First-principles data

Ba3HfSn2O9 (P-3m1), Na substituting for Ba (site 2 of 2), 1 in 9
functional: r2SCAN meta-GGA
remark: doubtful
total magnetization of the cell: 1 μB

trigonal CaH₂O₂ (P3̄m1, #164), neutral V_Ca defect, 45-atom cell
functional: r2SCAN meta-GGA
total magnetization of the cell: 2 μB
largest local magnetic moment (spin contribution): 0.207 μB